Computed values

- monoclinic HfO<sub>2</sub> [P2<sub>1</sub>/c, monoclinic], Ca–vacancy complex (CaHf–VO), charge -1, spin 1/2, on the O site with 3 Hf at a mean 2.08 Å, about C1 symmetry, nucleus: O with 3 Hf at 2.06 to 2.11 Å, 2.11 Å from the atom with the most spin: HSE06 ¹⁷O Fermi contact term -6.43 MHz, ¹⁷O anisotropic HFCC A<sub>aniso</sub> (A∥ = A<sub>iso</sub> + 2A_aniso) -3.39 MHz, local spin population from Voronoi analysis 0.054 electrons, s-orbital spin population in the atom's PAW sphere 0.001 electrons, PAW-sphere p spin population of the atom 0.008 electrons
- ordered Hf<sub>0.5</sub>Zr<sub>0.5</sub>O<sub>2</sub> [Pc, monoclinic], C–N complex (CO–NO), polar orthorhombic phase, Hf and Zr in alternate (001) planes, charge 0, spin 1/2, on the O site with 2 Hf and 2 Zr at a mean 2.19 Å and the O site with 2 Hf and 2 Zr at a mean 2.19 Å, about C1 symmetry, nucleus: O with 2 Zr at 2.03 to 2.18 Å and 1 Hf at 2.10 Å, 2.73 Å from the atom with the most spin: r2SCAN on HSE06 geometries (remark: in a test radical the isotropic part was over 25% off the all-electron value) ¹⁷O Fermi contact term -10.7 MHz, ¹⁷O anisotropic HFCC A<sub>aniso</sub> (A∥ = A<sub>iso</sub> + 2A_aniso) -4.30 MHz
- m-ZrO<sub>2</sub>, Sc–Sc complex (ScZr–ScZr), charge -1, spin 1/2, about C1 symmetry, nucleus: O with 3 Zr at 2.05 to 2.20 Å, 2.72 Å from the atom with the most spin: PBEsol on HSE06 geometries (remark: this charge is never the stable one) ¹⁷O Fermi contact term -6.95 MHz, ¹⁷O anisotropic HFCC A<sub>aniso</sub> (A∥ = A<sub>iso</sub> + 2A_aniso) -11.9 MHz, nuclear quadrupole coupling constant of ¹⁷O -1.50 MHz, local spin population from Voronoi analysis 0.076 electrons
- alpha-Al<sub>2</sub>O<sub>3</sub>, Mg–Y complex (MgAl–YAl), charge 0, spin 1/2, about C1 symmetry, nucleus: O with 2 Al at 1.85 to 1.92 Å, 1 Mg at 2.00 Å and 1 Y at 2.11 Å, 2.22 Å from the atom with the most spin: DD-PBE0 on HSE06 geometries ¹⁷O Fermi contact term -65.4 MHz, ¹⁷O anisotropic HFCC A<sub>aniso</sub> (A∥ = A<sub>iso</sub> + 2A_aniso) -46.8 MHz, nuclear quadrupole coupling constant of ¹⁷O -4.64 MHz, local spin population from Voronoi analysis 0.275 electrons
- B1 MgO, N–Ti complex (NO–TiMg), charge -1, spin 1, about C2 symmetry, nucleus: O with 6 Mg at 2.06 to 2.14 Å, 4.71 Å from the atom with the most spin, mean of 2 alike: r2SCAN on HSE06 geometries (remark: in a test radical the isotropic part was over 25% off the all-electron value) ¹⁷O Fermi contact term -1.30 MHz, ¹⁷O anisotropic HFCC A<sub>aniso</sub> (A∥ = A<sub>iso</sub> + 2A_aniso) -0.17 MHz
- bixbyite Y<sub>2</sub>O<sub>3</sub>, Ge–vacancy complex (GeY–VO), charge 0, spin 1/2, on the Y site with 6 O at a mean 2.28 Å, about C1 symmetry, nucleus: O with 3 Y at 2.14 to 2.23 Å, 3.0 Å from the atom with the most spin: r2SCAN on HSE06 geometries (remark: this charge is never the stable one; in a test radical the isotropic part was over 25% off the all-electron value) ¹⁷O Fermi contact term -34.4 MHz, ¹⁷O anisotropic HFCC A<sub>aniso</sub> (A∥ = A<sub>iso</sub> + 2A_aniso) -6.27 MHz
- HfSiO<sub>4</sub> [I4<sub>1</sub>/amd, tetragonal], La–La complex (LaHf–LaHf), charge -1, spin 1/2, about C2h symmetry, nucleus: O with 1 Si at 1.61 Å, 1 Hf at 2.16 Å and 1 La at 2.27 Å, 4.18 Å from the atom with the most spin, mean of 2 alike: PBEsol on HSE06 geometries ¹⁷O Fermi contact term -5.56 MHz, ¹⁷O anisotropic HFCC A<sub>aniso</sub> (A∥ = A<sub>iso</sub> + 2A_aniso) -9.55 MHz, local spin population from Voronoi analysis 0.059 electrons
- low quartz (SiO<sub>2</sub>), Ga–P complex (GaSi–PSi), charge +1, spin 1/2, about C1 symmetry, nucleus: O with 1 Si at 1.60 Å and 1 Ga at 1.75 Å, 2.92 Å from the atom with the most spin: DD-PBE0 on HSE06 geometries (remark: HSE06, which gave the structure, may spread the hole too far) ¹⁷O Fermi contact term -1.80 MHz, ¹⁷O anisotropic HFCC A<sub>aniso</sub> (A∥ = A<sub>iso</sub> + 2A_aniso) -5.62 MHz, nuclear quadrupole coupling constant of ¹⁷O -5.91 MHz, local spin population from Voronoi analysis 0.028 electrons
- rutile GeO<sub>2</sub>, Si–vacancy complex (SiGe–VO), charge +1, spin 1/2, about C2v symmetry, nucleus: O with 3 Ge at 1.88 to 1.90 Å, 1.88 Å from the atom with the most spin, mean of 2 alike: PBEsol on HSE06 geometries (remark: this charge is never the stable one) ¹⁷O Fermi contact term -24.9 MHz, ¹⁷O anisotropic HFCC A<sub>aniso</sub> (A∥ = A<sub>iso</sub> + 2A_aniso) -3.82 MHz, nuclear quadrupole coupling constant of ¹⁷O 8.14 MHz, local spin population from Voronoi analysis 0.026 electrons
- wurtzite ZnO, Mg–Sn complex (MgZn–SnZn), charge +1, spin 1/2, about Cs symmetry, nucleus: O with 1 Mg at 2.02 Å, 1 Sn at 2.02 Å and 2 Zn at 2.05 Å, 2.02 Å from the atom with the most spin: r2SCAN on HSE06 geometries (remark: probably depends on the cell's size; in a test radical the isotropic part was over 25% off the all-electron value) ¹⁷O Fermi contact term -106 MHz, ¹⁷O anisotropic HFCC A<sub>aniso</sub> (A∥ = A<sub>iso</sub> + 2A_aniso) -8.08 MHz